Relaxed structures from a DFT study of a Si vacancy near the interface of Si2N2O on Si(001)

They can include metastable forms and reference structures, such as a clean host or a free molecule. Learned potentials proposed many of the starting structures, and made any amorphous part.

A periodic cell (H8N50O25Si160, charge +1, net moment 1 μB), relaxed in r2SCAN:
243
Lattice="11.5491 0 0 0 11.5491 0 -0.0578 0.2343 28.0609" pbc="T T T"
O 7.344 7.488 0.109
N 11.318 0.245 0.181
N 3.49 3.344 0.371
Si 9.483 3.927 0.723
Si 6.527 11.503 0.685
Si 1.37 0.35 0.91
Si 5.084 3.711 0.943
Si 5.881 7.645 0.87
Si 1.358 7.78 0.909
Si 9.691 0.118 0.995
Si 10.467 7.826 1.001
Si 2.063 4.037 1.146
Si 5.791 1.834 2.15
Si 9.611 5.889 2.089
Si 5.948 9.66 2.113
Si 1.885 9.821 2.054
Si 5.57 5.73 2.203
Si 9.514 2.084 2.267
Si 9.747 9.693 2.264
Si 1.659 2.108 2.437
Si 1.907 5.997 2.376
Si 3.881 9.78 3.4
Si 3.78 1.957 3.546
Si 7.632 5.838 3.458
Si 7.614 2.019 3.619
Si 11.459 5.802 3.614
Si 7.774 9.642 3.582
Si 0.08 9.769 3.633
Si 3.809 5.958 3.708
Si 11.345 2.072 3.767
Si 3.806 0.059 4.923
Si 7.685 0.054 4.928
Si 3.785 3.946 4.939
Si 7.658 3.976 4.926
Si 7.67 7.728 4.926
Si 11.516 7.79 4.94
Si 3.837 7.918 4.947
Si 11.495 0.098 5.029
Si 11.453 3.983 5.075
Si 1.896 0.104 6.331
Si 5.75 0.075 6.282
Si 5.73 3.958 6.281
Si 1.893 7.819 6.317
Si 5.757 7.815 6.316
Si 9.586 7.781 6.321
Si 9.563 0.076 6.355
Si 1.866 3.985 6.357
Si 9.529 3.98 6.374
Si 5.746 2.023 7.628
Si 1.906 2.045 7.669
Si 9.57 2.03 7.682
Si 5.686 5.871 7.669
Si 9.568 5.892 7.738
Si 1.869 9.726 7.698
Si 5.746 9.72 7.692
Si 9.575 9.705 7.708
Si 1.816 5.931 7.752
Si 3.833 2.042 9.008
Si 7.645 2.001 9.023
Si 11.52 2.096 9.002
Si 3.776 5.834 9.048
Si 3.814 9.738 9.044
Si 7.639 5.804 9.063
Si 7.675 9.729 9.097
Si 11.501 9.764 9.084
Si 11.408 6.003 9.217
Si 7.457 7.741 10.317
Si 3.75 7.774 10.333
Si 3.84 0.148 10.382
Si 7.671 0.125 10.434
Si -0.004 0.193 10.357
Si 3.791 3.913 10.439
Si 7.635 3.873 10.439
Si 11.512 3.971 10.437
Si 11.302 8.013 10.667
Si 1.919 0.19 11.734
Si 1.864 7.81 11.744
Si 9.651 11.585 11.72
Si 5.734 0.119 11.783
Si 9.588 3.84 11.779
Si 1.873 3.918 11.837
Si 5.709 3.86 11.809
Si 5.646 7.704 11.759
Si 9.838 9.393 12.62
Si 5.751 9.665 12.995
Si 1.976 9.778 12.983
Si 5.712 5.779 13.141
Si 9.502 5.779 13.078
Si 1.896 5.893 13.125
Si 9.659 1.914 13.191
Si 1.894 2.009 13.276
Si 5.72 1.988 13.273
Si 7.826 9.388 14.038
Si 0.024 9.792 14.225
Si 11.453 6.012 14.364
Si 3.837 9.7 14.365
Si 7.741 1.87 14.531
Si 7.644 5.716 14.491
Si 3.819 5.79 14.527
Si -0.031 2.03 14.693
Si 3.793 1.976 14.722
Si 7.756 11.235 15.482
Si 7.63 7.707 15.703
Si 3.789 7.794 15.725
Si -0.016 7.996 15.654
Si -0.025 4.193 15.83
Si 7.817 3.822 15.914
Si 3.846 11.435 15.927
Si 11.452 11.464 15.904
Si 3.794 3.991 16.095
Si 5.922 10.644 16.846
Si 9.572 8.191 16.907
Si 5.677 8.147 17.043
Si 1.862 7.857 17.08
Si 5.885 3.644 17.227
Si 1.849 11.086 17.242
Si 9.394 11.082 17.15
Si 9.73 4.396 17.327
Si 1.787 4.639 17.324
O 9.268 0.973 17.969
N 1.685 6.297 18.023
N 1.906 9.433 17.971
N 9.112 9.563 18.04
N 6.082 2.167 18.248
H 10.1 3.31 18.259
O 5.347 7.243 18.413
O 1.471 3.492 18.473
Si 9.778 6.562 18.474
N 1.933 0.651 18.579
N 6.307 4.668 18.616
Si 6.185 0.469 18.693
N 8.266 7.142 19.086
Si 1.725 2.195 19.408
Si 5.51 5.958 19.42
Si 8.859 1.435 19.465
Si 6.644 3.236 19.495
Si 8.306 8.836 19.478
N 4.869 11.187 19.545
N 11.024 7.037 19.648
Si 3.33 0.335 19.68
Si 1.12 6.549 19.687
Si 1.662 9.449 19.681
N 7.509 0.456 19.86
N 3.376 2.043 19.94
N 8.248 2.995 19.944
H 7.91 6.661 19.908
O 6.82 9.371 19.918
N 4.112 5.125 19.993
O 0.084 9.65 20.023
N 2.11 7.904 20.334
O 10.139 1.151 20.416
N 2.535 10.628 20.591
Si 4.12 3.398 20.656
Si 10.851 8.399 20.724
Si 5.511 9.999 20.728
O 5.712 3.097 20.834
N 1.345 5.299 20.777
O 6.275 6.461 20.826
N 0.814 2.474 20.929
N 9.231 8.786 20.942
Si 3.004 5.459 21.244
N 4.73 8.578 21.418
Si 7.487 0.33 21.58
Si 10.849 2.049 21.575
Si 8.438 3.258 21.661
O 10.05 3.481 21.761
Si 1.34 3.888 21.784
Si 3.079 8.122 21.805
N 3.06 3.861 21.872
N 6.01 11.138 21.964
H 7.702 4.439 22.093
Si 5.91 7.441 22.103
O -0.021 8.197 22.189
Si 2.422 10.78 22.268
N 8.701 10.974 22.338
N 8.035 1.767 22.471
N 3.051 6.573 22.515
Si 8.681 9.291 22.484
N 7.166 8.471 22.742
O 3.606 11.736 22.717
O 1.071 11.421 22.829
N 2.596 9.259 22.977
Si 5.128 0.324 23.213
N 10.746 1.414 23.203
Si 9.129 0.716 23.403
N 5.164 2.036 23.385
H 6.042 2.537 23.422
N 0.798 4.258 23.433
N 5.376 6.387 23.467
H 6.782 8.805 23.628
Si 11.095 8.079 23.75
Si 0.805 1.076 23.886
O 7.937 6.055 23.874
N 10.524 6.503 23.94
N 9.73 9.131 23.919
N 2.19 2.12 23.963
Si 3.769 5.973 23.995
Si 3.866 2.606 24.301
N 3.484 4.313 24.442
Si 11.31 5.103 24.421
Si 6.516 5.971 24.621
Si 2.197 9.365 24.635
Si 1.879 3.674 24.671
Si 9.203 5.948 24.83
N 0.879 8.225 24.845
N 5.402 11.357 24.813
H 1.792 10.706 24.934
N 8.516 11.575 24.907
N 9.866 4.356 25.021
H 5.223 10.409 25.117
O 6.526 4.474 25.244
Si 9.199 10.042 25.285
N 3.204 6.787 25.415
O 0.551 0.711 25.451
O 3.454 9.302 25.735
O 6.424 7.12 25.781
N 0.662 5.54 25.874
Si 1.505 6.991 25.877
N 4.116 2.077 25.974
Si 5.407 0.975 26.071
N 6.852 1.959 26.148
O 8.068 9.2 26.113
O 8.909 6.693 26.248
N 9.784 1.746 26.335
N 1.621 3.245 26.343
O 10.398 10.497 26.3
Si 8.248 0.989 26.372
Si 9.752 3.441 26.452
Si 10.968 0.484 26.55
Si 6.862 3.625 26.61
Si 7.69 7.713 26.609
Si 3.546 7.952 26.651
Si 2.933 2.442 27.151
Si 0.786 4.43 27.259
N 8.359 3.892 27.372
N 1.982 7.682 27.396
O 5.436 11.67 27.471
O 5.779 4.231 27.608
N 10.777 3.995 27.705
O 4.704 8.039 27.742
H 10.001 8.203 27.653
O 2.398 1.028 27.811
N 8.128 0.306 28.02

A periodic cell (H8N50O25Si160, charge +3, net moment 1 μB), relaxed in r2SCAN:
243
Lattice="11.5491 0 0 0 11.5491 0 -0.0578 0.2343 28.0609" pbc="T T T"
O 7.361 7.48 0.106
N 11.326 0.238 0.175
N 3.499 3.338 0.371
Si 9.492 3.922 0.704
Si 6.547 11.494 0.669
Si 1.378 0.345 0.891
Si 5.094 3.701 0.931
Si 5.899 7.634 0.857
Si 1.369 7.774 0.895
Si 9.704 0.11 0.977
Si 10.479 7.819 0.987
Si 2.071 4.035 1.131
Si 1.902 9.813 2.043
Si 5.814 1.821 2.15
Si 9.626 5.881 2.08
Si 5.966 9.65 2.107
Si 5.597 5.717 2.198
Si 9.528 2.081 2.256
Si 9.764 9.682 2.255
Si 1.673 2.104 2.424
Si 1.925 5.992 2.367
Si 7.656 5.822 3.449
Si 3.901 9.769 3.375
Si 3.794 1.935 3.51
Si 7.646 2.009 3.616
Si 11.475 5.788 3.595
Si 7.795 9.632 3.57
Si 0.1 9.76 3.614
Si 11.358 2.057 3.749
Si 3.83 5.938 3.687
Si 3.837 0.048 4.895
Si 3.826 3.909 4.896
Si 7.696 3.97 4.929
Si 7.69 7.712 4.915
Si -0.01 7.777 4.917
Si 3.873 7.905 4.915
Si 7.705 11.585 4.926
Si 11.518 0.084 5.016
Si 11.481 3.97 5.062
Si 5.753 3.944 6.25
Si 1.923 0.103 6.298
Si 5.762 0.075 6.261
Si 9.598 0.078 6.348
Si 1.914 3.928 6.304
Si 1.928 7.788 6.266
Si 5.776 7.811 6.295
Si 9.615 7.759 6.296
Si 9.577 3.988 6.386
Si 5.762 2.021 7.612
Si 5.752 5.848 7.627
Si 1.931 2.016 7.666
Si 9.582 2.025 7.683
Si 1.926 5.875 7.67
Si 1.932 9.693 7.651
Si 5.764 9.732 7.655
Si 9.551 9.666 7.695
Si 9.639 5.918 7.774
Si -0.013 9.895 8.908
Si 3.857 2.031 9.001
Si 7.652 2.023 9.018
Si -0.013 2.058 8.984
Si 3.848 5.805 9.005
Si 7.654 5.832 9.03
Si 3.846 9.729 9.026
Si 0.053 5.921 9.131
Si 7.641 9.745 9.067
Si 3.786 7.747 10.293
Si 7.59 7.772 10.334
Si -0.014 0.145 10.404
Si 3.839 0.133 10.368
Si 7.645 0.138 10.411
Si -0.001 3.946 10.443
Si 3.819 3.904 10.423
Si 7.655 3.91 10.423
Si 1.859 7.703 11.606
Si 9.595 0.144 11.726
Si 1.927 0.165 11.733
Si 5.668 7.708 11.726
Si 5.723 0.134 11.783
Si 1.902 3.873 11.829
Si 5.73 3.87 11.8
Si 9.602 3.889 11.768
Si 9.422 7.746 11.768
Si 1.843 9.696 12.878
Si 9.666 9.708 12.948
Si 5.672 9.669 12.97
Si 5.733 5.8 13.121
Si 9.573 5.831 13.086
Si 1.888 5.86 13.087
Si 9.655 1.993 13.198
Si 1.892 1.982 13.279
Si 5.715 2.004 13.269
Si 7.643 9.474 14.194
Si 3.733 9.644 14.298
Si 0.015 9.816 14.303
Si 11.492 5.988 14.402
Si 7.729 1.922 14.541
Si 7.656 5.743 14.486
Si 3.829 5.791 14.5
Si -0.029 2.04 14.705
Si 3.786 1.974 14.721
Si 7.677 11.334 15.577
Si 7.601 7.709 15.748
Si 3.762 7.782 15.713
Si -0.024 7.984 15.679
Si 7.825 3.862 15.923
Si 0.001 4.185 15.858
Si 3.777 11.407 15.875
Si 11.442 11.496 15.943
Si 3.795 3.993 16.084
Si 9.559 8.204 16.919
Si 5.83 10.657 16.87
Si 1.853 7.856 17.096
Si 5.64 8.149 17.057
Si 5.887 3.664 17.23
Si 9.376 11.099 17.176
Si 9.743 4.406 17.339
Si 1.798 4.643 17.342
Si 1.824 11.09 17.265
O 9.283 0.996 17.98
N 1.687 6.3 18.031
N 1.904 9.436 17.976
N 9.104 9.573 18.044
N 6.085 2.186 18.245
H 10.106 3.323 18.275
O 5.309 7.252 18.419
O 1.495 3.494 18.484
Si 9.776 6.566 18.486
N 1.942 0.653 18.587
N 6.304 4.687 18.615
Si 6.163 0.495 18.712
N 8.259 7.144 19.083
Si 1.733 2.197 19.423
Si 5.496 5.966 19.428
Si 8.857 1.452 19.474
Si 6.647 3.256 19.499
Si 8.299 8.836 19.487
N 11.024 7.042 19.648
N 4.865 11.189 19.559
Si 3.326 0.335 19.701
Si 1.118 6.551 19.698
Si 1.658 9.449 19.692
N 7.503 0.468 19.852
N 8.25 3.012 19.946
H 7.897 6.661 19.902
O 6.813 9.377 19.907
N 3.381 2.04 19.953
N 4.105 5.124 19.994
O 0.077 9.652 20.014
N 2.108 7.906 20.339
O 10.134 1.156 20.422
N 2.529 10.627 20.599
Si 4.121 3.399 20.665
Si 10.849 8.405 20.727
Si 5.512 9.996 20.737
O 5.716 3.107 20.834
N 1.34 5.3 20.782
O 6.274 6.467 20.823
N 0.815 2.473 20.932
N 9.227 8.782 20.944
Si 3 5.459 21.249
N 4.729 8.577 21.42
Si 7.491 0.332 21.578
Si 10.849 2.053 21.58
Si 8.442 3.266 21.669
O 10.055 3.486 21.766
Si 1.339 3.888 21.787
Si 3.08 8.121 21.811
N 3.058 3.862 21.875
N 6.017 11.137 21.965
H 7.703 4.444 22.105
Si 5.91 7.442 22.106
O -0.016 8.206 22.187
Si 2.425 10.776 22.277
N 8.706 10.973 22.332
N 8.041 1.768 22.467
N 3.052 6.572 22.519
Si 8.681 9.29 22.487
N 7.162 8.479 22.74
O 3.612 11.736 22.712
O 1.072 11.414 22.835
N 2.604 9.258 22.986
Si 5.133 0.321 23.212
N 10.752 1.415 23.205
Si 9.136 0.715 23.396
N 5.175 2.033 23.381
H 6.053 2.534 23.412
N 0.802 4.253 23.435
N 5.38 6.385 23.465
H 6.761 8.84 23.608
Si 11.103 8.082 23.749
Si 0.813 1.076 23.883
O 7.943 6.063 23.869
N 10.534 6.504 23.933
N 9.733 9.129 23.919
N 2.2 2.116 23.96
Si 3.774 5.969 23.993
Si 3.876 2.604 24.293
N 3.493 4.31 24.441
Si 11.315 5.104 24.416
Si 6.523 5.971 24.616
Si 2.206 9.368 24.642
Si 1.889 3.669 24.662
Si 9.21 5.951 24.821
N 0.883 8.23 24.849
N 5.407 11.35 24.811
H 1.81 10.711 24.943
N 8.524 11.571 24.902
N 9.871 4.357 25.015
H 5.217 10.404 25.116
O 6.537 4.473 25.238
Si 9.204 10.037 25.283
N 3.209 6.782 25.414
O 0.564 0.712 25.451
O 3.465 9.298 25.742
O 6.428 7.115 25.783
N 0.663 5.543 25.873
Si 1.511 6.99 25.87
N 4.127 2.076 25.969
Si 5.414 0.97 26.064
N 6.861 1.953 26.148
O 8.074 9.202 26.119
O 8.919 6.693 26.243
N 9.792 1.744 26.336
N 1.631 3.244 26.338
O 10.402 10.495 26.302
Si 8.257 0.985 26.355
Si 9.761 3.44 26.44
Si 10.974 0.48 26.536
Si 6.872 3.621 26.598
Si 7.699 7.71 26.6
Si 3.557 7.943 26.647
Si 2.943 2.439 27.136
Si 0.793 4.43 27.244
N 8.368 3.888 27.366
N 1.991 7.675 27.394
O 5.445 11.669 27.472
O 5.79 4.219 27.604
H 10.011 8.196 27.641
N 10.788 3.986 27.7
O 4.709 8.022 27.749
O 2.412 1.027 27.808
N 8.143 0.297 28.016

A periodic cell (H8N50O25Si160, charge +4), relaxed in r2SCAN:
243
Lattice="11.5491 0 0 0 11.5491 0 -0.0578 0.2343 28.0609" pbc="T T T"
O 7.364 7.482 0.106
N 11.327 0.238 0.177
N 3.499 3.34 0.372
Si 9.493 3.922 0.699
Si 6.55 11.494 0.664
Si 1.378 0.347 0.888
Si 5.093 3.701 0.93
Si 5.903 7.634 0.853
Si 1.37 7.774 0.891
Si 9.706 0.111 0.975
Si 10.479 7.819 0.986
Si 2.071 4.038 1.127
Si 9.629 5.881 2.084
Si 5.965 9.649 2.112
Si 1.904 9.81 2.051
Si 5.813 1.82 2.157
Si 5.605 5.717 2.203
Si 9.531 2.085 2.259
Si 9.768 9.68 2.26
Si 1.678 2.106 2.43
Si 1.927 5.992 2.371
Si 3.903 9.771 3.377
Si 3.798 1.931 3.512
Si 7.66 5.821 3.45
Si 7.649 2.01 3.617
Si 11.477 5.79 3.599
Si 7.796 9.635 3.569
Si 0.102 9.763 3.619
Si 3.835 5.936 3.686
Si 11.361 2.057 3.751
Si 3.841 0.047 4.901
Si 3.828 3.906 4.9
Si 7.7 3.973 4.936
Si 7.696 7.712 4.918
Si -0.007 7.777 4.923
Si 3.874 7.904 4.919
Si 7.708 11.585 4.931
Si 11.521 0.086 5.023
Si 11.484 3.971 5.068
Si 1.927 0.105 6.302
Si 5.765 0.077 6.264
Si 1.919 3.929 6.308
Si 5.757 3.942 6.251
Si 1.931 7.787 6.27
Si 5.781 7.812 6.294
Si 9.618 7.762 6.3
Si 9.6 0.082 6.352
Si 9.581 3.996 6.395
Si 5.762 2.019 7.618
Si 5.759 5.847 7.626
Si 1.933 2.016 7.671
Si 9.584 2.029 7.687
Si 1.931 5.872 7.674
Si 1.938 9.694 7.652
Si 5.767 9.732 7.657
Si 9.552 9.67 7.698
Si 9.653 5.926 7.787
Si -0.01 9.914 8.901
Si 3.86 2.03 9.006
Si 7.654 2.025 9.022
Si -0.013 2.064 8.986
Si 3.856 5.803 9.004
Si 7.66 5.833 9.032
Si 3.849 9.728 9.028
Si 7.642 9.746 9.068
Si 0.073 5.941 9.155
Si 3.785 7.745 10.291
Si 7.578 7.773 10.333
Si 3.84 0.129 10.371
Si 7.645 0.137 10.412
Si -0.012 0.155 10.405
Si 3.819 3.903 10.424
Si 7.653 3.911 10.424
Si 0 3.951 10.443
Si 1.834 7.689 11.57
Si 9.596 0.146 11.725
Si 1.926 0.161 11.732
Si 5.662 7.705 11.728
Si 5.725 0.131 11.787
Si 1.901 3.871 11.829
Si 5.729 3.87 11.802
Si 9.602 3.893 11.767
Si 9.39 7.75 11.786
Si 1.835 9.683 12.861
Si 9.664 9.711 12.948
Si 5.668 9.664 12.975
Si 5.73 5.798 13.122
Si 9.566 5.829 13.092
Si 1.883 5.862 13.076
Si 9.652 1.995 13.193
Si 1.892 1.98 13.275
Si 5.713 2.001 13.268
Si 7.643 9.47 14.202
Si 3.718 9.639 14.29
Si 0.017 9.813 14.299
Si 11.491 5.987 14.399
Si 7.73 1.923 14.542
Si 7.65 5.738 14.49
Si 3.821 5.793 14.495
Si -0.029 2.042 14.704
Si 3.781 1.975 14.722
Si 7.672 11.336 15.575
Si 3.758 7.781 15.71
Si -0.03 7.98 15.677
Si 7.595 7.702 15.755
Si 7.821 3.86 15.926
Si -0.001 4.185 15.853
Si 3.773 11.405 15.865
Si 11.438 11.498 15.931
Si 3.791 3.994 16.079
Si 9.555 8.205 16.916
Si 5.822 10.654 16.875
Si 1.851 7.854 17.097
Si 5.633 8.147 17.06
Si 5.882 3.662 17.234
Si 9.374 11.099 17.181
Si 9.742 4.407 17.339
Si 1.795 4.644 17.345
Si 1.818 11.088 17.269
O 9.286 0.996 17.978
N 1.684 6.301 18.029
N 1.898 9.435 17.972
N 9.097 9.572 18.038
N 6.084 2.186 18.244
H 10.115 3.329 18.277
O 5.304 7.25 18.419
O 1.493 3.492 18.481
Si 9.776 6.564 18.492
N 1.941 0.653 18.583
N 6.303 4.686 18.613
Si 6.162 0.497 18.715
N 8.258 7.145 19.078
Si 1.731 2.197 19.423
Si 5.493 5.964 19.429
Si 8.858 1.453 19.475
Si 6.648 3.256 19.5
Si 8.295 8.834 19.49
N 11.023 7.041 19.647
N 4.864 11.187 19.555
Si 3.326 0.334 19.7
Si 1.118 6.551 19.702
Si 1.655 9.449 19.693
N 7.505 0.467 19.849
N 3.381 2.039 19.948
N 8.251 3.013 19.944
H 7.888 6.658 19.893
O 6.81 9.376 19.901
N 4.103 5.121 19.992
O 0.073 9.651 20.007
N 2.107 7.906 20.338
O 10.136 1.154 20.42
N 2.526 10.627 20.596
Si 4.121 3.397 20.664
Si 10.848 8.406 20.727
Si 5.511 9.994 20.737
O 5.716 3.104 20.832
N 1.34 5.298 20.782
O 6.275 6.465 20.821
N 0.815 2.472 20.93
N 9.225 8.781 20.942
Si 3 5.457 21.25
N 4.729 8.574 21.417
Si 7.492 0.331 21.577
Si 10.85 2.051 21.579
Si 8.443 3.267 21.669
O 10.056 3.485 21.763
Si 1.338 3.886 21.786
Si 3.081 8.12 21.812
N 3.057 3.859 21.875
N 6.017 11.136 21.961
H 7.703 4.444 22.103
Si 5.91 7.44 22.106
O -0.016 8.209 22.186
Si 2.426 10.776 22.277
N 8.706 10.972 22.331
N 8.042 1.767 22.464
N 3.051 6.571 22.518
Si 8.68 9.29 22.488
N 7.16 8.48 22.737
O 3.612 11.737 22.706
O 1.072 11.412 22.834
N 2.606 9.258 22.985
Si 5.133 0.321 23.209
N 10.753 1.414 23.205
Si 9.138 0.714 23.394
N 5.178 2.031 23.381
H 6.055 2.534 23.408
N 0.803 4.252 23.434
N 5.38 6.384 23.465
H 6.756 8.846 23.601
Si 11.104 8.083 23.749
Si 0.814 1.074 23.882
O 7.943 6.064 23.869
N 10.535 6.505 23.931
N 9.733 9.128 23.919
N 2.202 2.114 23.96
Si 3.775 5.968 23.993
Si 3.878 2.604 24.29
N 3.494 4.309 24.44
Si 11.316 5.104 24.413
Si 6.523 5.972 24.615
Si 2.209 9.369 24.642
Si 1.89 3.668 24.659
Si 9.211 5.954 24.82
N 0.885 8.233 24.848
N 5.407 11.348 24.809
H 1.818 10.714 24.943
N 8.527 11.571 24.901
N 9.871 4.358 25.014
H 5.216 10.402 25.114
O 6.537 4.473 25.239
Si 9.205 10.036 25.283
N 3.209 6.78 25.414
O 0.566 0.712 25.451
O 3.466 9.297 25.744
O 6.428 7.114 25.785
N 0.661 5.545 25.873
Si 1.511 6.992 25.867
N 4.129 2.075 25.969
Si 5.415 0.969 26.06
O 8.074 9.204 26.121
N 6.862 1.952 26.15
O 8.921 6.695 26.242
N 9.793 1.744 26.34
N 1.632 3.244 26.337
O 10.401 10.496 26.307
Si 8.259 0.986 26.35
Si 9.763 3.441 26.438
Si 10.974 0.48 26.533
Si 6.874 3.621 26.596
Si 7.7 7.711 26.597
Si 3.559 7.941 26.645
Si 2.944 2.44 27.132
Si 0.793 4.432 27.24
N 8.37 3.888 27.366
N 1.992 7.675 27.394
O 5.446 11.669 27.471
O 5.792 4.216 27.606
H 10.008 8.197 27.641
N 10.791 3.985 27.701
O 2.416 1.031 27.814
O 4.707 8.019 27.753
N 8.146 0.298 28.02

A periodic cell (H8N50O25Si160, net moment 2 μB), relaxed in r2SCAN:
243
Lattice="11.5491 0 0 0 11.5491 0 -0.0578 0.2343 28.0609" pbc="T T T"
O 7.346 7.487 0.11
N 11.317 0.247 0.178
N 3.492 3.35 0.363
Si 9.489 3.928 0.725
Si 6.525 11.508 0.692
Si 1.37 0.351 0.909
Si 5.087 3.717 0.94
Si 5.883 7.646 0.876
Si 1.356 7.782 0.91
Si 9.692 0.119 0.998
Si 10.466 7.827 1.003
Si 2.065 4.04 1.143
Si 5.792 1.847 2.149
Si 9.61 5.889 2.091
Si 5.946 9.661 2.116
Si 1.883 9.823 2.051
Si 5.566 5.731 2.208
Si 9.518 2.088 2.267
Si 9.745 9.695 2.266
Si 1.652 2.112 2.425
Si 1.904 5.998 2.374
Si 3.874 9.782 3.401
Si 3.765 1.974 3.538
Si 7.63 5.839 3.462
Si 7.618 2.029 3.615
Si 11.458 5.805 3.618
Si 7.773 9.642 3.586
Si 0.079 9.77 3.634
Si 3.8 5.961 3.711
Si 11.35 2.08 3.769
Si 3.809 0.077 4.903
Si 7.684 0.063 4.921
Si 3.758 3.951 4.946
Si 7.658 3.978 4.933
Si 7.663 7.727 4.931
Si 11.51 7.792 4.945
Si 3.826 7.919 4.95
Si 11.502 0.103 5.026
Si 11.452 3.988 5.084
Si 1.91 0.122 6.318
Si 5.744 0.078 6.266
Si 9.567 0.082 6.343
Si 5.71 3.953 6.26
Si 1.88 7.824 6.329
Si 5.741 7.817 6.311
Si 9.58 7.772 6.327
Si 1.841 4.021 6.4
Si 9.534 3.989 6.389
Si 5.748 2.024 7.619
Si 5.661 5.849 7.636
Si 9.573 2.027 7.682
Si 1.906 2.052 7.675
Si 1.883 9.743 7.688
Si 5.752 9.736 7.672
Si 9.563 9.707 7.695
Si 9.552 5.895 7.771
Si 1.758 5.979 7.829
Si 3.84 2.04 9.007
Si 7.647 2.005 9.022
Si 11.521 2.083 9.009
Si 3.767 5.836 9.04
Si 7.57 5.821 9.017
Si 3.827 9.729 9.034
Si 11.507 9.8 9.01
Si 7.651 9.714 9.06
Si 11.322 6.077 9.359
Si 7.707 7.735 10.341
Si 3.869 7.763 10.341
Si 3.847 0.137 10.374
Si 7.669 0.11 10.409
Si -0.009 0.161 10.367
Si 3.804 3.913 10.434
Si 7.65 3.894 10.42
Si 11.51 3.965 10.448
Si 9.859 7.526 11.322
Si 1.924 0.162 11.724
Si 1.993 7.724 11.71
Si 5.781 7.71 11.709
Si 9.633 11.603 11.719
Si 5.743 0.118 11.776
Si 9.595 3.82 11.791
Si 1.886 3.891 11.833
Si 5.73 3.866 11.799
Si 9.758 9.496 12.763
Si 1.93 9.719 12.924
Si 9.629 5.835 12.986
Si 5.746 9.655 12.977
Si 5.774 5.801 13.115
Si 1.954 5.859 13.125
Si 9.661 1.913 13.194
Si 1.902 1.982 13.269
Si 5.734 1.993 13.262
Si 7.775 9.454 14.103
Si 0.026 9.781 14.24
Si 3.811 9.667 14.316
Si 7.731 5.756 14.427
Si 11.513 5.968 14.373
Si 7.747 1.894 14.537
Si 3.885 5.778 14.518
Si -0.019 2.013 14.693
Si 3.806 1.967 14.712
Si 7.729 11.285 15.53
Si 7.639 7.716 15.699
Si 3.798 7.783 15.712
Si 0.002 7.971 15.653
Si 0.018 4.171 15.842
Si 7.854 3.868 15.885
Si 3.833 11.412 15.895
Si 11.463 11.455 15.913
Si 3.829 3.982 16.09
Si 9.582 8.194 16.899
Si 5.901 10.65 16.852
Si 5.683 8.146 17.036
Si 1.875 7.85 17.074
Si 5.921 3.659 17.211
Si 1.855 11.083 17.239
Si 9.399 11.088 17.153
Si 9.759 4.399 17.32
Si 1.816 4.63 17.322
O 9.3 0.978 17.984
N 1.705 6.291 18.025
N 1.924 9.43 17.973
N 9.124 9.565 18.044
N 6.112 2.175 18.239
H 10.101 3.323 18.274
O 5.351 7.247 18.414
O 1.505 3.494 18.487
Si 9.789 6.564 18.464
N 1.953 0.649 18.581
N 6.324 4.675 18.617
Si 6.189 0.474 18.691
N 8.279 7.139 19.09
Si 1.742 2.191 19.411
Si 5.522 5.962 19.416
Si 8.87 1.438 19.469
Si 6.658 3.241 19.491
Si 8.317 8.835 19.473
N 11.037 7.039 19.644
N 4.88 11.193 19.561
Si 3.34 0.332 19.686
Si 1.131 6.546 19.679
Si 1.675 9.447 19.677
N 7.516 0.46 19.86
H 7.932 6.658 19.915
O 6.832 9.371 19.926
N 3.388 2.038 19.954
N 8.259 2.997 19.951
N 4.125 5.125 19.995
O 0.097 9.651 20.024
N 2.12 7.903 20.335
O 10.143 1.151 20.431
N 2.543 10.625 20.594
Si 4.132 3.398 20.657
Si 10.862 8.398 20.719
Si 5.523 10.002 20.731
O 5.725 3.097 20.83
N 1.353 5.301 20.778
O 6.283 6.464 20.827
N 0.823 2.474 20.932
N 9.243 8.787 20.941
Si 3.013 5.461 21.242
N 4.739 8.581 21.423
Si 7.497 0.332 21.579
Si 10.859 2.052 21.581
Si 8.446 3.258 21.666
O 10.059 3.482 21.771
Si 1.35 3.89 21.781
Si 3.087 8.122 21.803
N 3.07 3.864 21.872
N 6.023 11.137 21.972
H 7.711 4.438 22.101
Si 5.918 7.444 22.102
O -0.013 8.196 22.188
Si 2.43 10.778 22.269
N 8.711 10.975 22.337
N 8.042 1.768 22.476
N 3.06 6.574 22.515
Si 8.692 9.291 22.48
N 7.177 8.47 22.742
O 3.614 11.731 22.723
O 1.079 11.421 22.831
N 2.602 9.257 22.979
Si 5.137 0.324 23.216
N 10.754 1.414 23.208
Si 9.135 0.716 23.406
N 5.17 2.036 23.385
H 6.047 2.537 23.422
N 0.805 4.259 23.431
N 5.383 6.388 23.468
H 6.797 8.801 23.631
Si 11.102 8.079 23.748
Si 0.812 1.076 23.889
O 7.944 6.056 23.874
N 10.529 6.503 23.937
N 9.737 9.132 23.918
N 2.196 2.121 23.963
Si 3.775 5.974 23.995
Si 3.871 2.606 24.301
N 3.49 4.314 24.442
Si 11.316 5.103 24.418
Si 6.523 5.97 24.62
Si 2.203 9.363 24.636
Si 1.885 3.675 24.67
Si 9.209 5.948 24.83
N 0.883 8.225 24.844
N 5.407 11.359 24.817
H 1.796 10.704 24.935
N 8.518 11.574 24.907
N 9.872 4.357 25.019
H 5.227 10.411 25.121
O 6.533 4.473 25.24
Si 9.203 10.041 25.284
N 3.209 6.788 25.414
O 0.558 0.71 25.453
O 3.459 9.302 25.736
O 6.431 7.117 25.782
N 0.667 5.541 25.87
Si 1.51 6.99 25.876
N 4.119 2.079 25.974
Si 5.41 0.977 26.075
N 6.854 1.961 26.147
O 8.072 9.197 26.11
O 8.915 6.693 26.248
N 9.786 1.747 26.329
N 1.623 3.245 26.339
O 10.403 10.497 26.296
Si 8.25 0.989 26.374
Si 9.756 3.442 26.451
Si 10.97 0.485 26.55
Si 6.866 3.627 26.61
Si 7.696 7.712 26.612
Si 3.549 7.952 26.654
Si 2.935 2.444 27.152
Si 0.79 4.431 27.258
N 8.363 3.892 27.369
N 1.984 7.682 27.395
O 5.437 11.673 27.474
O 5.781 4.238 27.602
N 10.78 3.997 27.701
O 4.71 8.037 27.74
H 9.998 8.205 27.654
O 2.398 1.029 27.806
N 8.129 0.309 28.02
